Calculated properties

PBEsol on rescaled r²SCAN geometries predicts that cleavage fracture on a (111) plane decorated with Sc_Ir substitutional defects in Ir (Fm-3m) (1 Sc per 4 primitive in-plane unit cells (planar density 3.91 × 10¹⁴ cm⁻²), electrically neutral cell, fracture plane between layers initially 2.22 Å apart) (remark: not checked against measurements) has an ideal work of separation to form two relaxed surfaces of 5.11 J/m². r²SCAN+rVV10 on r²SCAN geometries predicts that cleavage fracture on a (111) plane decorated with P_Rh substitutional defects in Rh (Fm-3m) (1 P per 4 primitive in-plane unit cells (planar density 4.0 × 10¹⁴ cm⁻²), electrically neutral cell, fracture plane between layers initially 2.19 Å apart) (remark: not checked against measurements) has an ideal work of separation to form two relaxed surfaces of 4.43 J/m².